crystal, system, theory, remark, energy relative to 0.75 anatase TiO2 + 0.25 rutile SnO2 [meV per formula unit]
periodically repeated stack of (100)-oriented TiO2 and SnO2 layers on a common anatase lattice, "alternating layers 3 and 1 cation planes thick, mechanically free", r²SCAN+rVV10, not checked against measurements, 140.4